With r2SCAN+rVV10, we obtain for a metal-ferroelectric-metal stack of (111)-oriented Pca2_1 Hf0.5Zr0.5O2 and Rh(111) electrodes at zero bias (6 cation planes thick, ordered alloy, fcc Rh strained to fit the film, abrupt single-domain model, polarization counted from cubic fluorite, with 1/2 F added for each outermost cation at its top interface, polarized away from the top interface, at the interface that the polarization points away from) (remark: not checked against measurements) an interfacial Zr–Rh contact density (Zr in the film, Rh in the electrode) of 6.6 per nm², a minimum Zr(film)–Rh(electrode) interatomic distance d_min of 3.62 angstrom and a mean separation of film Zr and electrode Rh atoms in contact across the interface of 3.66 angstrom.